DFT results

compound & symmetry & system & method & remark & result & expt. \\
\hline
HfRhZn2 & Cmm2, orthorhombic & - & PBEsol+DMFT & - & largest lasting moment of a d shell in the paramagnet 0.039 μB; largest instantaneous moment of a d shell 1.154 μB; mass enhancement of the quasiparticles 1.027 & - \\
Mo8Cr & I4/mmm, tetragonal & - & r²SCAN & - & volume 15.2 Å³/atom & - \\
La3GaO & R-3m & N substituting for O, 1 in 7 & r²SCAN & - & substitution energy 2.63 eV & - \\
TiCo2 & Pnma, orthorhombic & - & v2-sregTM & - & density of states within about 0.4 eV of the Fermi level 0.753 states/eV per atom; spin polarisation near the Fermi level -17.43 %; largest spin moment on one atom 0.880 μB & - \\
InAl2P2As & Cm, monoclinic & - & PBEsol & - & longitudinal speed of sound in a polycrystal 5.843 km/s; transverse speed of sound in a polycrystal 3.230 km/s; elastic Debye temperature 378.2 K & - \\
YMnRuC2 & I-4m2, tetragonal & - & GAM & - & density of states within about 0.4 eV of the Fermi level 0.538 states/eV per atom; spin polarisation near the Fermi level -31.67 %; largest spin moment on one atom 1.468 μB & - \\
HfZr2Ti3Sn3 & Amm2, orthorhombic & - & HSE06 & - & computed band gap 0.00 eV & - \\
MgLa2Co2 & C2/m & - & PET-OMat-S (machine-learned potential) & - & formation energy -0.06 eV/atom & - \\
Y3Au4Si4 & Immm, orthorhombic & neutral Si-on-Au antisite (Si_Au) (4-fold site), 33 atoms per supercell & LDA & - & density of states within about 0.4 eV of the Fermi level 0.353 states/eV per atom & - \\
Mg4Hf4CuAg3Zn4 & P-43m & - & PET-OMat-S (machine-learned potential) & - & shear modulus (Hill average) 41.86 GPa; Young's modulus (Hill average) 108.8 GPa; highest zone-centre vibration of the computed cell 258.0 cm⁻¹; energy of mixing from MgHfCuZn and MgHfAgZn in the F-43m structure 0.190 meV/atom; Poisson's ratio (Hill average) 0.299; longitudinal speed of sound in a polycrystal 4.150 km/s & - \\
MnSnS3 & P2_1/m, monoclinic & - & rev-vdW-DF2 & - & density of states within about 0.4 eV of the Fermi level 0.353 states/eV per atom; spin polarisation near the Fermi level -16.19 %; largest spin moment on one atom 3.750 μB & - \\
MgCd8 & I4/mmm, tetragonal & - & HISS & - & computed band gap 0.00 eV & - \\
Hf2Co7NiGa6 & Fmm2, orthorhombic & - & r²SCAN & - & volume 12.4 Å³/atom & - \\
LiCu2TaSeS3 & Cm, monoclinic & - & SevenNet-0 (machine-learned potential) & - & formation energy -0.79 eV/atom & - \\
MgAu14Al & P4/mmm, tetragonal & - & HSE06 & - & density of states within about 0.4 eV of the Fermi level 0.266 states/eV per atom & - \\
WSi7C8 & Pm, monoclinic & B dopant on a C site (B_C) (site 2 of 8), 1-in-16 replacement & MACE-MPA-0 (machine-learned potential) & - & substitution energy 1.64 eV & - \\
BaCaCdSb2 & Cmc2_1, orthorhombic & Ag dopant on a Cd site (Ag_Cd), 1-in-6 replacement & optB88-vdW & doubtful: it includes the strain energy of another functional's geometry & substitution energy 0.54 eV & - \\
Ga3Al3P2As4 & Pmm2, orthorhombic & - & SG4 & doubtful: it includes the strain energy of another functional's geometry & formation energy -0.35 eV/atom & - \\
BaCa2Sn & Cmcm & - & r2SCAN-L & doubtful: it includes the strain energy of another functional's geometry & formation energy -0.52 eV/atom & - \\
chalcopyrite AgAlTe2 & - & Ti dopant on an Al site (Ti_Al), 1-in-8 replacement & PBEsol & doubtful & computed widest gap near the Fermi level 0.675 eV & undoped AgAlTe2 (chalcopyrite, I-42d): band gap 2.27 eV (direct) \\
Y6ZnSe5 & C2/m, monoclinic & neutral Se monovacancy (V_Se) (site 3 of 3), 36 atoms per supercell, pure elements as reference & r²SCAN & - & formation energy 4.70 eV & - \\
CsMgAgS2 & Cmme & neutral Mg-on-Ag antisite, 30-atom cell & PBEsol & doubtful: the moment doesn't fit the electron count, so bands are partly filled on this k-mesh & net spin moment of the cell 0.666 μB; largest spin moment on one atom 0.061 μB & - \\
Fe2Al3Si & Fd-3m & As substituting for Al, 1 in 12 & r²SCAN & - & lattice constant a 10.69 Å; mean distance from the doped site to its 14 nearest neighbours 2.779 Å; change in volume per atom 0.656 % & - \\
ordered Mg0.25Cd0.25Hg0.5Te & R3m, rhombohedral & - & HSE06 & - & computed widest gap near the Fermi level 0.707 eV; computed gap between filled and empty levels 0.707 eV & - \\
AgHg2AlTe4 & I-42m, tetragonal & Ga dopant on a Hg site (Ga_Hg), 1-in-8 replacement & r2SCAN+D4 & - & computed widest gap near the Fermi level 0.395 eV; computed gap between filled and empty levels 0.000 eV & - \\
Mg2Ge3O8 & C2/m, monoclinic & - & WC & - & formation energy -2.14 eV/atom & - \\
ZrCuGe & Pnma, orthorhombic & Hf dopant on a Zr site (Hf_Zr), 1-in-8 replacement & HSE06 & - & density of states within about 0.4 eV of the Fermi level 0.323 states/eV per atom & - \\
ordered Mg0.2Zn0.8O & R3m, rhombohedral & N dopant on an O site (N_O) (site 2 of 5), 1-in-20 replacement & HSE06 & doubtful: it includes the strain energy of another functional's geometry & substitution energy 5.44 eV & - \\
U2SbN2 & I4/mmm, tetragonal & - & PBEsol & - & bulk modulus 116 GPa & - \\
Nb4Sn3(101) & I4/mmm, tetragonal & 3.5 Å thick film & HISS & - & computed band gap 0.00 eV & - \\
CaPd2Sn & - & film with its surfaces parallel to the (100) planes, ~8 Å thick, indexed on the ordered crystal's axes, outermost Sn replaced by Al & PBEsol & - & computed band gap 0.00 eV & - \\
Zr5Mo(101) & P4/mmm, tetragonal & 12.7 Å thick film & r²SCAN & - & mean distance to the nearest neighbour 2.846 Å; distance between the film's outermost nuclei 12.09 Å; shortest distance between two atoms 2.620 Å & - \\